Crystal & System & Method & Remark & Result \\
\hline
amorphous SiO$_2$ with 4.1 OH/nm² & band of the torsion of OH bonded to Si (one mode per cell) at the reacting site after the step O-H* + O-MoOCl3* → (O)2MoOCl2* + HCl (earlier: MoOCl4 binds at O-H and loses Cl as HCl), cell area 1.5 nm² & PBEsol & not checked against measurements; one small patch, and a learned potential made the glass; another conformer than in r2SCAN+rVV10; the product may have lower forms; less sure, as it couples to atoms that were held; rough, from few k-points & infrared intensity (per cell, summed over both in-plane directions) 8.1 km/mol \\
the gas-phase dissociative ionization e⁻ + TiCl4(PH3) → TiCl4⁺ + PH3 + 2 e⁻ & - & CCSD(T)//ωB97X-D3(BJ) & not checked against measurements; some of this molecule's thresholds have a large triples correction & thermochemical threshold energy at 0 K 11.54 eV \\
amorphous InGaZnO$_4$ with 6.9 OH/nm² & band of the Si-Cl stretch of Cl bonded to Si (mixed with the Si-Si stretch of Si bonded to three Cl and Si; the higher in wavenumber of 2 such; one mode per cell) at the reacting site after the step O-Si(SiCl3)Cl2* + H2O → O-Si(SiCl3)Cl(OH)* + HCl (earlier: Si2Cl6 binds at O-H and loses Cl as HCl; SiCl3 = trichlorosilyl), cell area 1.2 nm² & r2SCAN+rVV10 & such values missed their lab check in r2SCAN+rVV10; one small patch, and a learned potential made the glass; the product may have lower forms & harmonic wavenumber 607 cm-1; harmonic wavenumber with D in place of H 603 cm-1 \\
(111) face of bare silver & ordered monolayer of the thiol C7H8S (R-SH → RS* + ½ H2, R = benzyl) & r2SCAN+rVV10 on rev-vdW-DF2 geometries & not checked against measurements; without the metal adatoms that real thiolates bind; a small difference, which magnifies errors & reaction energy per added molecule (on going from 3.47 to 3.97 per nm², negative if favourable) -1.4 eV; reaction energy per added molecule (on going from 3.97 to 4.63 per nm², negative if favourable) -1.9 eV \\
a-MgAl$_2$O$_4$ & one N2 molecule, at one cell's bottleneck, in a ring of 3 Al, 3 Mg and 6 O atoms, centred 1.55 Å from the nearest atom of the undisturbed glass, closest contact N to Mg 2.11 Å & r2SCAN on r2SCAN+rVV10 geometries & not checked against measurements; a learned potential made the glass; bonds of the glass change; a lower path may be missing & barrier to permeation (highest point of the easiest path through the glass, relative to the free gas) 4.08 eV; barrier to diffusion (highest point of the easiest path through the glass, relative to the lowest site) 2.83 eV \\
aqueous Si(OH)$_2$F-OSi(OH)$_3$ + H$_3$PO$_4$ + H$_3$O⁺ reaction (Si–O cleavage, SiO$_2$ cluster model) & associative reaction path, 1 M etchant as a preformed complex, 3 added explicit waters & ωB97M-V/C-PCM//B3LYP-D4 & this method missed its lab check & Gibbs energy barrier at 25 °C (largest rise from the reactants or any minimum reached first) 74.7 kJ/mol; log10 of the Eyring rate per bond in s⁻¹ (25 °C, 1 mol/L of preassociated etchant) -0.3 \\
amorphous SiOCN with 11% H (modelled as Si40O40N18C10H14) & reaction Si-C + HCl → Si-Cl + H-C of one molecule with one Si-C bond, at one 1.98 Å bond picked for a low product, with the attacked Si bonded to 2 O, 1 N and 1 C, and the leaving C to 2 H and 2 Si at angles of 97°, 109° and 140° to the bond, at the transition state & r2SCAN+rVV10 & the glass is a bond-switching model; other bonds change too & Bader charge of the attacked Si 3.00 e; Bader charge of the leaving C -1.17 e; Bader charge of the molecule's Cl -0.55 e; Bader charge of the transferred H 0.33 e \\
hydroxyl-terminated monoclinic HfO$_2$ (-111) (terminal OH: 2.3 nm⁻², bridging OH: 2.3 nm⁻², H$_2$O: 2.3 nm⁻²) & surface Hf atom (bonded to 6 O, and to Br of the adsorbate; 1.9 Å below the adsorbate-free surface's top heavy atom) beside reacted HBr (split into Br (on Hf) and H (on O)), at a coverage of 0.76/nm² & r2SCAN ΔSCF on r2SCAN+rVV10 geometries & its lab check passed, but had no case like this; its calibration, in a metal, may not carry over; other products may be lower; less sure for a transition metal in a compound & core-level Hf 4f7/2 binding energy (from the vacuum level of the adsorbate-free surface, calibrated to one measured line) 21.02 eV \\